Task: estimate the r2SCAN on HSE06 geometries result for $\mathrm{Os_{Zr}}$ in monoclinic ZrO$_2$ (P2$_1$/c) (charge -1, spin 1/2, about C1 symmetry, nucleus: Zr with 7 O at 2.06 to 2.26 Å, 3.19 Å from the atom with the most spin) (remark: hardly checked against measurements for such a metal; the isotropic part lacks core polarization; in a test radical the isotropic part was over 25% off the all-electron value).
Answer: axial hyperfine parameter b of ⁹¹Zr (defined by A∥ = a + 2b) -0.58 MHz